TlMnRhSe3 [P63mc, no. 186] by r²SCAN, by a search for non-collinear orders -> total magnetization from a noncollinear calculation 0.00 μB per formula unit
MnIrSi [Pnma] by r²SCAN, by a search for non-collinear orders -> total magnetization from a noncollinear calculation 0.00 μB per formula unit
CdMn3O4 [P-43m, no. 215] by r²SCAN+U, by a search for non-collinear orders -> total magnetization from a noncollinear calculation 0.00 μB per formula unit
GdNi2B2C [I4/mmm] by r²SCAN, by a search for non-collinear orders -> total magnetization from a noncollinear calculation 7.28 μB per formula unit
Na2MnScO3F [R3m] by r²SCAN+U, by a search for non-collinear orders -> total magnetization from a noncollinear calculation 0.00 μB per formula unit
NaMnF3 [R3m, no. 160] by r²SCAN+U, by a search for non-collinear orders -> total magnetization from a noncollinear calculation 0.00 μB per formula unit
MnO [P-43m, no. 215] by r²SCAN+U, by a search for non-collinear orders -> total magnetization from a noncollinear calculation 2.50 μB per formula unit
Mg2VO3 [Imm2] by r²SCAN, by a search for non-collinear orders -> total magnetization from a noncollinear calculation 0.15 μB per formula unit
NaMnOF [P3m1, no. 156] by r²SCAN+U, by a search for non-collinear orders -> total magnetization from a noncollinear calculation 0.00 μB per formula unit
TlMn2ScSe4 [P-3m1, no. 164] by r²SCAN, by a search for non-collinear orders -> total magnetization from a noncollinear calculation 0.00 μB per formula unit
LuMn4Al8 [I4/mmm, no. 139] by r²SCAN, by a search for non-collinear orders -> total magnetization from a noncollinear calculation 0.00 μB per formula unit
3R-AgCrO2 by r²SCAN+U, by a search for non-collinear orders -> total magnetization from a noncollinear calculation 0.00 μB per formula unit
Ir2MnAl [P4/mmm] by r²SCAN, by a search for non-collinear orders -> total magnetization from a noncollinear calculation 0.00 μB per formula unit
MnTiN2 [P3m1, no. 156] by r²SCAN, by a search for non-collinear orders -> total magnetization from a noncollinear calculation 0.00 μB per formula unit
Sr3MnAsF5 [R3m, no. 160] by r²SCAN, by a search for non-collinear orders -> total magnetization from a noncollinear calculation 0.00 μB per formula unit
ZnMn3O4 [P-43m] by r²SCAN+U, by a search for non-collinear orders -> total magnetization from a noncollinear calculation 0.00 μB per formula unit
Mn6P2Se3 [R3m, no. 160] by r²SCAN+rVV10, by a search for non-collinear orders -> total magnetization from a noncollinear calculation 0.00 μB per formula unit